Q: What does DFT (r2SCAN) give for Ta2FeSi2 [P4/mbm] (at 2 GPa)?
A: The cell length a is 5.872 angstrom, the c lattice constant is 4.054 angstrom, the crystal density is 11.26 g cm⁻³, the mean nearest-neighbour distance is 2.394 angstrom, the minimum distance from Fe to its nearest neighbors is 2.261 angstrom and the longest Fe–X distance (X = first-shell neighbor) is 2.261 angstrom.

Q: What does rVV10 give for C4Se6 [P21/c]?
A: The volume is 22 A^3/atom.

Q: What does DFT (PBEsol) give for UCu2Si2 [I4/mmm]?
A: The ΔE_f is -0.3 eV/atom.

Task: estimate the SCAN result for CrFCl2 [Immm] (+2% biaxial strain in the (001) plane, other dimensions held).
Answer: hole effective mass (harmonic mean over directions) 2.015 m0 and largest atomic spin magnetic moment 2.888 μB